Calculated properties

Crystal  Symmetry  Case  Method  Remark  Result
gaseous AsMe2(NEt2)  -  name: (diethylamino)dimethylarsine  binary-encounter-Bethe (BEB) theory on Hartree-Fock orbitals with an ωB97M-V threshold  not checked against measurements  total cross section for ionization by electron impact at 8 eV 0.0322 Å²; total cross section for ionization by electron impact at 10 eV 0.648 Å²; total cross section for ionization by electron impact at 12 eV 1.45 Å²; total cross section for ionization by electron impact at 15 eV 3.34 Å²; total cross section for ionization by electron impact at 20 eV 8.31 Å²; total cross section for ionization by electron impact at 30 eV 15.7 Å²
GaAlAs2 (P-4m2) with C on 12.5% of the Al sites (1.4×10²¹ cm⁻³)  -  ordered alloy, periodic array of neutral dopants, at the undoped r2SCAN lattice, no spin-orbit coupling  TASK on r2SCAN geometries  not checked against measurements  calculated E$_{g}$ (undoped host) 1.993 eV
α-cristobalite SiO$_{2}$(101) surface with 4.9 single silanol groups per nm²  -  band of the bend of OH bonded to Si (mixed with the Si-O stretch of OH bonded to Si; motion of the slab's own bonds; 2 modes per cell) at the reacting site before the step O-HfBr3* + H → O-HfBr2* + HBr (earlier: HfBr4 binds at O-H and loses Br as HBr), 1.6 nm² cell  r2SCAN+rVV10  less sure, as it couples to atoms that were held  band composition (share of the assigned motion) 61 %
nitrogen loss from adsorbed HCN (HCN* → CH* + N*) on the Mo/Si-terminated (110) slab of tetragonal MoSi$_{2}$  -  -  RPBE//rev-vdW-DF2  not checked against measurements  energy of reaction with all species adsorbed separately -1.07 eV
Si–Si bond cleavage in the SiGe cluster model SiF$_{3}$-Si(SiH$_{3}$)$_{2}$GeH$_{3}$ by F⁻ in aqueous solution  -  3 further explicit waters, etchant at 1 mol/L, associative path  PBE0-D3(BJ)/SMD//B3LYP-D4  this method missed its lab check; the change with temperature is unreliable; the vibrations don't confirm a saddle  per-bond log10 TST rate (rate in s⁻¹) for 1 M etchant at T = 80 °C 6.1
ferroelectric orthorhombic HfO$_{2}$  -  complex formed by Ti substituting for Hf and the O vacancy, charge +1, spin 1/2, on the O site with 4 Hf at a mean 2.18 Å, about C1 symmetry, nucleus: O with 1 Ti at 1.91 Å and 2 Hf at 2.12 to 2.13 Å, 1.91 Å from the atom with the most spin  r2SCAN on HSE06 geometries  the electron may be partly the host's own; in a test radical the isotropic part was over 25% off the all-electron value  a$_{iso}$(¹⁷O) 4.65 MHz; A$_{dip}$(¹⁷O) (A∥ = A$_{iso}$ + 2A_dip) -0.89 MHz
amorphous In-Ga-Zn oxide (In:Ga:Zn = 3:1:2)  -  O atom (bonded to 2 In and 2 Zn; to 1 In and 2 Zn without the defect; 3.14 Å from the defect) at an O vacancy holding one H (charge -1; as H on metal; the missing O was bonded to 1 In, 1 Ga and 2 Zn; nearest metals Ga at 2.0 Å, Zn at 2.1 Å, Zn at 2.1 Å, In at 2.5 Å and Ga at 3.3 Å)  LAK on r2SCAN geometries  such values missed their lab check; a learned potential made the glass; it may ionize in a larger cell; metals trap two of the electrons, and in HSE06 such forms are almost never as stable as charge +1  ¹⁷O quadrupole coupling C_Q (eQV_zz/h) 2.74 MHz
alpha-Al$_{2}$O$_{3}$  R$\bar{3}$c, #167  complex formed by Hf substituting for Al and the O vacancy, charge -2, spin 1/2, about C1 symmetry, nucleus: O with 3 Al at 1.83 to 1.99 Å and 1 Hf at 2.11 Å, 2.11 Å from the atom with the most spin  HSE06  -  oxygen-17 hyperfine interaction tensor eigenvalue closest to zero -3.31 MHz; ¹⁷O HFC principal value A$_{ii}$ (second largest in magnitude) -3.54 MHz; ¹⁷O HFC principal value A$_{ii}$ (greatest in magnitude) -22.9 MHz; core correction A$_{1c}$ to the ¹⁷O Fermi-contact hyperfine coupling 4.32 MHz
Ir(111)-(2×2)-O (θ = 1/4, fcc sites)  -  surface Ir atom (bonded to 9 Ir, and to Cl of the adsorbate; 1.2 Å below the adsorbate-free surface's top heavy atom) beside intact adsorbed SiMe2Cl2, coverage 0.98 per nm²  r2SCAN ΔSCF on r2SCAN+rVV10 geometries  its lab check passed, but had no case like this; at best metastable, as a reacted form is lower  E$_{B}$(Ir 4f7/2) (E$_{F}$ = 0, calibrated to one experimental line) 60.31 eV; Ir 4f7/2 binding energy shift relative to the substrate peak -0.49 eV; initial-state contribution to the Ir 4f7/2 core-level shift relative to the substrate peak -0.50 eV; Ir 4f7/2 final-state shift vs. the substrate line 0.01 eV
clean GaP(110)  -  etch step *Ga + *PH2 + HCl(g) → *Ga-Cl + PH3(g) (HCl turning PH2 into PH3; once the site has reacted with 2 HCl), 1.25 nm² cell  rev-vdW-DF2//r2SCAN+rVV10  not checked against measurements; a lower path may exist; the saddle may be that of another motion  barrier height measured from the adsorbed state 0.70 eV; transition state energy with respect to the separated reactants 0.31 eV; reverse barrier (from the adsorbed state) 0.68 eV
molybdenum on the aluminum site near the a-Al$_{2}$O$_{3}$/1L-MoS$_{2}$ interface  -  5.0 Å into the amorphous Al2O3 from interface 1, at a site bonded to 4 O, Fermi level at the VBM of monolayer MoS2, against bcc Mo and fcc Al  HISS  one site in one model; includes a wider rearrangement of the stack; not converged with the cell's size; a hybrid's energy for a metal is a doubtful reference; not checked against measurements  formation energy (q = +3) 1.28 eV; formation energy (q = +1) 2.07 eV
gaseous Se(NEt2)(OH)  -  name: (diethylamido)(hydroxo)selenium  ωB97M-V//ωB97X-D3(BJ)  the ion is at best metastable  E(cation, optimized) − E(cation, neutral geometry) -0.89 eV
fourth transition state in the aqueous cleavage of the Si-N bond of Si(NH2)F2-NHSiH3 (a cluster model of silicon nitride) by HF2⁻ with NH4⁺  -  3 further explicit waters, etchant at 1 mol/L, its parts already together, associative path; at this point: 2 H transfers  B3LYP-D4/C-PCM  -  imaginary frequency magnitude 1101 1/cm
antiparallel bilayer PtS$_{2}$ sliding from AbC AcB to AbC BaC stacking  -  under a vertical pressure of 4 GPa, sites lettered from the bottom, anions in capitals  rev-vdW-DF2  not checked against measurements  maximum interlayer shear stress 1286 MPa
(111) surface of CdF$_{2}$  -  reaction Cd* + 2 F* + 2 Sn(acac)2(g) → Cd vacancy + Cd(acac)2(g) + 2 SnF(acac)(g) at a top Cd atom (originally bonded to 7 F), 1.50 nm² cell  ωB97M-V//r2SCAN+rVV10  r2SCAN+rVV10 missed its lab check on which materials etch  ΔE$_{rxn}$ per atom removed (overall reaction) 3.48 eV
low-density amorphous InGaZnO$_{4}$ (4.75 g/cm³)  -  In atom (with a share of the trapped electrons; neighbours O at 2.14, 2.16 and 2.18 Å; nearest metal In at 2.96 Å; 3.56 Å from the defect) at interstitial H (charge -1; as a hydroxyl; nearest metals In at 2.5 Å, Zn at 2.7 Å, Zn at 2.7 Å, In at 3.6 Å and Ga at 3.6 Å)  r2SCAN  such values missed their lab check, which had only other elements; a learned potential made the glass; metals trap two of the electrons, and in HSE06 such forms are almost never as stable as charge +1  quadrupole coupling constant C_Q of ¹¹⁵In -200 MHz; asymmetry parameter η of the electric field gradient tensor 0.72
Si-doped InN (P63mc, 6.25% of In sites substituted, 2.0×10²¹ cm⁻³)  -  periodic array of neutral dopants, at the undoped r2SCAN lattice, no spin-orbit coupling  LAK on r2SCAN geometries  the same calculation in HSE06 missed its lab check  Fermi level relative to the valence band maximum 2.142 eV; upward shift of the absorption onset energy 2.054 eV; optical (conductivity) effective mass of electrons 0.607 m₀; bare plasma frequency ω$_{p}$ 2.13 eV
Zr–CH$_{3}$C(CH$_{2}$)CH$_{3}$ bond cleavage in Zr(CH$_{3}$C(CH$_{2}$)CH$_{3}$)Cl$_{3}$* to ZrCl$_{3}$* + CH$_{3}$C(CH$_{2}$)CH$_{3}$* on the Al-terminated (110) surface of D023-ZrAl$_{3}$  -  -  rev-vdW-DF2  this method missed its lab check  activation energy (E$_{a}$) relative to the adsorbed reactant state 1.22 eV
unmodified gold (111)  -  ordered monolayer of the amine C12H27N (R-NH2 → RNH2*, R = dodecyl)  r2SCAN+rVV10 on rev-vdW-DF2 geometries  not checked against measurements; without the herringbone reconstruction; a small difference, which magnifies errors  reaction energy ΔE$_{r}$ per molecule inserted into the monolayer (from 3.92 to 4.58 molecules/nm², negative if downhill) -0.9 eV
reaction Ru(Me-amd)2(CO)2* → Ru(CH3NC(CH3)NCH2)(Me-amd)(CO)2* + H* on Ru(10-15) precovered with 5.9 CO per nm²  -  1.69 nm² cell, Me-amd: N,N'-dimethylacetamidinate  harmonic transition-state theory on r2SCAN+rVV10//rev-vdW-DF2  the same calculation in rev-vdW-DF2 missed its lab check on clean surfaces' barriers; may be too fast, as any rise to the separated fragments isn't counted  log10(k$_{1}$/s⁻¹), forward step, T = 200 °C 4.7; log10(k$_{1}$/s⁻¹), forward step, T = 300 °C 6.2; log10(k$_{1}$/s⁻¹), forward step, T = 400 °C 7.3
amorphous form of Ga$_{2}$O$_{3}$  -  O atom (bonded to 3 Ga at 1.82 to 2.00 Å) (the 3rd highest in coupling of 3 such), defect-free, quenched sample 8  LAK on r2SCAN geometries  such values missed their lab check; a learned potential made the glass  ¹⁷O quadrupole coupling C_Q (eQV_zz/h) 4.42 MHz
amorphous indium gallium oxide with an atomic In:Ga ratio of 2:1  -  Ga atom (bonded to 4 O; 3.03 Å from the defect) at interstitial H (charge -1; as a hydroxyl; nearest metals Ga at 2.6 Å, In at 2.7 Å, In at 2.7 Å, In at 2.8 Å and Ga at 3.0 Å)  LAK on r2SCAN geometries  such values missed their lab check; a learned potential made the glass; it may ionize in a larger cell; metals trap two of the electrons, and in HSE06 such forms are almost never as stable as charge +1; the sign means little, as η is near 1  ⁷¹Ga NMR quadrupolar coupling parameter C_Q -9.3 MHz
monoclinic ZrO$_{2}$  P2$_{1}$/c, #14  complex formed by Sr substituting for Zr and the O vacancy, charge -1, spin 1/2, on the O site with 3 Zr at a mean 2.09 Å, about C1 symmetry, nucleus: Zr with 6 O at 2.00 to 2.28 Å, 3.59 Å from the atom with the most spin  HSE06  hardly checked against measurements for such a metal; much of the isotropic part may be the PAW potential's error; the isotropic part is numerically unsure by about 3 MHz; the orbital term is left out, and may be large; the isotropic part lacks core polarization  ⁹¹Zr hyperfine interaction tensor eigenvalue closest to zero -48.8 MHz; zirconium-91 principal hyperfine coupling (intermediate in magnitude) -51.9 MHz; largest-magnitude principal value of the ⁹¹Zr hyperfine tensor -90.6 MHz
2H-WSe$_{2}$ (P63/mmc) with 6.25% of the Se atoms replaced by Te (2.0×10²¹ cm⁻³)  -  bulk layered crystal, periodic array of neutral dopants, at the undoped r2SCAN+rVV10 lattice, site symmetry 3m  r2SCAN+rVV10  not checked against measurements  average Te nearest-neighbor distance 2.700 Å; displacement Δr of Te relative to the host lattice site 0.17 Å; average first-shell distance around the replaced atom in the undoped lattice 2.533 Å